{"compound": "PdZnF4", "space_group": "I-4, #82", "system": "neutral F self-interstitial (F_i), supercell size: 24 atoms", "method": "HSE06", "calculated widest gap near the Fermi level [eV]": 1.866, "calculated gap between filled and empty levels [eV]": 1.866, "net spin moment of the cell [μB]": 1, "largest spin moment on one atom [μB]": 0.320}
{"compound": "HfZrTa2Si2", "space_group": "I4mm, #107", "system": "(100) surface plane, 7.6 Å thick film", "method": "HSE06", "remark": "doubtful: it includes the strain energy of another functional's geometry", "surface energy [J/m2]": 2.68}
{"compound": "RhZnSb", "space_group": "F-43m", "system": "(110) surface, 4.3 Å film", "method": "LDA", "remark": "doubtful: it includes the strain energy of another functional's geometry", "surface energy [J/m2]": 1.11}
{"compound": "IrPd5", "space_group": "P-6m2", "system": "Pt substituting for Pd (site 2 of 3), 1 in 45", "method": "PBEsol", "substitution energy [eV]": -0.07}
{"compound": "Zr8Zn7Cu", "space_group": "I4/mmm", "system": "close pair", "method": "r²SCAN", "remark": "doubtful", "interaction energy of the pair (negative for attraction) [eV]": 0.050}
{"compound": "ScRhCu2", "space_group": "P4/mmm, #123", "system": "Mn at the Rh position (MnRh), substituted fraction x = 1/8", "method": "PBEsol", "density of states within about 0.4 eV of the Fermi level [states/eV per atom]": 0.295, "spin polarisation near the Fermi level [%]": -29.90, "net spin moment of the cell [μB]": 1.787, "largest spin moment on one atom [μB]": 2.356}
{"compound": "Ba3Ru2NiO9", "space_group": "P-3m1, #164", "system": "Ir at the Ru position (IrRu), substituted fraction x = 1/4", "method": "r²SCAN", "remark": "not the ground state; doubtful", "density of states within about 0.4 eV of the Fermi level [states/eV per atom]": 0.216, "spin polarisation near the Fermi level [%]": 20.71, "net spin moment of the cell [μB]": 10.91, "largest spin moment on one atom [μB]": 1.975}
{"compound": "CdHg2Zn2Te5", "space_group": "Cm, #8", "method": "HSE06", "calculated widest gap near the Fermi level [eV]": 0.986, "calculated gap between filled and empty levels [eV]": 0.986}
{"compound": "CaYSeS", "space_group": "R3m, #160", "system": "(11-20) surface plane, 7.9 Å thick film", "method": "r²SCAN", "density of states within about 0.2 eV of the Fermi level [states/eV per atom]": 0.539}
{"compound": "Pt2AuAg3", "space_group": "P-3m1, #164", "system": "(0001) surface plane, 7.1 Å thick film", "method": "EAM (force field)", "surface energy [J/m2]": 0.72}
{"compound": "Sr2Au2Al", "space_group": "Fdd2, #43", "system": "neutral interstitial O (O_i), 30-atom simulation cell, with respect to the elemental phases", "method": "HSE06", "remark": "doubtful: it includes the strain energy of another functional's geometry", "formation energy [eV]": -4.67}
{"compound": "Y2PdGe", "space_group": "Amm2, #38", "system": "(010) surface plane, 7.7 Å thick film", "method": "WC", "density of states within about 0.2 eV of the Fermi level [states/eV per atom]": 0.789}